Calculated properties

compound & space group & system & method & remark & formation enthalpy [eV] \\
\hline
C$_{2}$CsO$_{2}$ & C2/m, monoclinic & neutral oxygen vacancy (VO), 40-atom cell, from the pure elements & WC & doubtful: it includes the strain energy of another functional's geometry & 4.51 \\
AgH$_{2}$O$_{5}$S & P-1, triclinic & neutral hydrogen vacancy (VH) (site 1 of 2), 36-atom cell, from the pure elements & PET-OMat-S (machine-learned potential) & - & 2.42 \\
Ge$_{2}$NbSi$_{2}$W & P4mm, tetragonal & neutral silicon vacancy (VSi) (next to 1 Ge, 1 Nb, 4 Si and 4 W), 24-atom cell, from the pure elements & DFT (PBEsol) & - & 3.33 \\
SrAuAs & P63/mmc & neutral As vacancy, 24-atom cell, from the pure elements & PET-OMat-S+D3(BJ) (machine-learned potential) & - & 2.33 \\
BeBr$_{3}$Cs & C2/m, monoclinic & neutral beryllium vacancy (VBe), 40-atom cell, from the pure elements & DFT (r2SCAN) & - & 4.73 \\
PdPtRhSn & Pmmm, orthorhombic & neutral palladium on the platinum site (PdPt), 32-atom cell, from the pure elements & BLYP & doubtful: it includes the strain energy of another functional's geometry & -0.07 \\
Fe3Co3PdNi9 & Pm & neutral Fe-on-Ni antisite (site 6 of 9), 32-atom cell, from the pure elements & BEEF-vdW & doubtful: it includes the strain energy of another functional's geometry & 0.11 \\
Ga$_{4}$N$_{2}$PSb & Pmm2, orthorhombic & neutral gallium on the phosphorus site (GaP), 32-atom cell, from the pure elements & DFT (PBEsol) & - & 1.23 \\
V2WFe & Fm-3m & neutral W vacancy, 32-atom cell, from the pure elements & BEEF-vdW & - & 1.68 \\
AlTi$_{2}$W & Fm-3m, cubic & neutral tungsten vacancy (VW), 32-atom cell, from the pure elements & DFT (PBEsol) & - & 1.21 \\
Bi$_{2}$NiO$_{6}$ & Pnnm, orthorhombic & neutral native nickel interstitial (Ni$_{\mathrm{i}}$), 36-atom cell, from the pure elements & DFT-LDA & doubtful: it includes the strain energy of another functional's geometry & 0.77 \\
AlFe$_{5}$Ti$_{4}$ & P4/mmm, tetragonal & neutral iron vacancy (VFe) (next to 6 Fe and 8 Ti), 40-atom cell, from the pure elements & AM05 & doubtful: it includes the strain energy of another functional's geometry & 2.42 \\
Fe$_{4}$PtRh & F-43m, cubic & neutral rhodium on the platinum site (RhPt), 24-atom cell, from the pure elements & revTPSS & doubtful: it includes the strain energy of another functional's geometry & 0.68 \\
Al$_{2}$Au$_{8}$Mg & P-1, triclinic & neutral gold vacancy (VAu) (13-fold site), 33-atom cell, from the pure elements & DFT (PBEsol) & - & 0.71 \\
Ni$_{12}$Y & I4/mmm, tetragonal & neutral hydrogen interstitial (H$_{\mathrm{i}}$), 26-atom cell, from the pure elements & DFT (PBEsol) & - & -0.47 \\
Ba8Bi5Se & I-4 & neutral Ba vacancy (9-fold site), 28-atom cell, from the pure elements & hybrid DFT (HSE06) & doubtful: it includes the strain energy of another functional's geometry & 3.62 \\